Calculated properties

[r2SCAN+rVV10] bare Ru(0001), reaction HfCpCl3 → C5H4Cl3Hf* + H* (by C-H scission; HfCpCl3 = trichloro(cyclopentadienyl)hafnium) at a full inhibitor layer of aniline (bound by aniline → C6H6N* + ½ H2; 1.9 per nm²), 1.57 nm² cell: Bader net atomic charge of the reacting Ru at the saddle point = 0.09 e, Bader net atomic charge of the reacting C at the saddle point = -0.29 e, Bader net atomic charge of the reacting H at the saddle point = 0.01 e